Crystal, Space group, Functional, Static dielectric constant
Zr2N2O, I4/mmm, DFT-PBEsol, 15.0